Computed values

With r2SCAN, we obtain for an O atom (bonded to 1 In, 1 Ga and 2 Zn; 2.62 Å from the defect) at interstitial H (charge -1; as H on metal; nearest metals Zn at 1.7 Å, Ga at 1.8 Å, Zn at 2.7 Å, Ga at 2.9 Å and Zn at 3.0 Å) in amorphous InGaZnO4 (remark: not checked against measurements; a learned potential made the glass; usually not the lowest form at this charge; without the cell's charged background, about 0.2 eV higher per unit of positive charge; with the core hole its sign may differ) an initial-state O 1s binding-energy shift (relative to its element's mean in the defect-free film) of -0.29 eV and an initial-state O 1s binding-energy shift (relative to the same atom without the defect) of -0.23 eV.